1. Co2Ni2GaHg3 (space group Fmmm): DFT-r2SCAN mean Hg–neighbor distance (8 nearest neighbors) 2.673 Å
2. Y2Pd2CdHgGe4 (space group C222): DFT-r2SCAN mean Hg–neighbor distance (8 nearest neighbors) 2.802 Å